DFT results

Formula & System & Functional & Remark & Result \\
\hline
polar orthorhombic ZrO$_{2}$ (Pca2₁) with N on 3.12% of anion sites, charge-compensated by vacancies on 1.56% of O sites & (111) film at +2% biaxial strain, Zr32O61N2 cell, uniform polarization reversal with the polar and spacer layers swapping roles & r²SCAN+rVV10 & not checked against measurements & activation barrier for ferroelectric switching 36.3 meV per formula unit; energy difference between the reversed and initial states at fixed dopant positions 26.1 meV per formula unit; spontaneous polarization P$_{s}$ (half the switched charge along c) 45.0 μC/cm2; projection of the spontaneous electric polarisation onto the film normal 25.6 μC/cm2 \\
polar orthorhombic (Pca21) HfO$_{2}$ with Tm on 12.5% of the cation sites and compensating vacancies on 3.12% of the O sites & stress-free, one quasi-random Hf28Tm4O62 cell, lowest unconstrained path found for polarization reversal in 32 formula units & HSE06 on r²SCAN+rVV10 geometries & not checked against measurements & activation barrier for ferroelectric switching 32.3 meV per formula unit \\
wz-AlN:Zn,Hf with 16.7% Zn and 16.7% Hf as percentages of all cation sites & (0001) film at -1% biaxial strain, one quasi-random Al32Zn8Hf8N48 cell, uniform polarization reversal through the layered hexagonal structure & HSE06 on r²SCAN+rVV10 geometries & not checked against measurements & activation barrier for ferroelectric switching 387.5 meV per formula unit \\
wurtzite AlN with Y on 8.33% of the cation sites & (0001) film at -2% biaxial strain, one quasi-random Al44Y4N48 cell, lowest unconstrained path found for polarization reversal in 48 formula units & r2SCAN & not checked against measurements & activation barrier for ferroelectric switching 68.6 meV per formula unit \\
wurtzite ZnO doped with 25% Ca on the cation sites & (0001) film at +3% biaxial strain, one quasi-random Zn36Ca12O48 cell, lowest unconstrained path found for polarization reversal in 48 formula units & LDA & not checked against measurements & activation barrier for ferroelectric switching 30.6 meV per formula unit \\
wurtzite Zn$_{0.67}$Mg$_{0.33}$O doped with 8.33% Ca on the cation sites & stress-free, one quasi-random Zn28Mg16Ca4O48 cell, lowest unconstrained path found for polarization reversal in 48 formula units & PBEsol & not checked against measurements; its saddle is one of uniform reversal & activation barrier for ferroelectric switching 44.8 meV per formula unit \\
polar orthorhombic (Pca21) ZrO$_{2}$ with Ga on 6.25% of the cation sites and compensating vacancies on 1.56% of the O sites & (111) film at -1% biaxial strain, one quasi-random Zr30Ga2O63 cell, uniform polarization reversal with the polar and spacer layers swapping roles & HSE06 on r²SCAN+rVV10 geometries & not checked against measurements; the polar phase is strongly distorted & activation barrier for ferroelectric switching 19.6 meV per formula unit \\
Sc/Mo co-substituted Pca2₁ HfO$_{2}$ (Sc on 6.25% of cation sites, Mo on 3.12% of cation sites) & stress-free, one quasi-random Hf29Sc2MoO64 cell, uniform polarization reversal through the tetragonal structure & r2SCAN & not checked against measurements & activation barrier for ferroelectric switching 66.9 meV per formula unit; energy difference between the reversed and initial states at fixed dopant positions -1.7 meV per formula unit; spontaneous polarization P$_{s}$ (half the switched charge along c) 51.6 μC/cm2 \\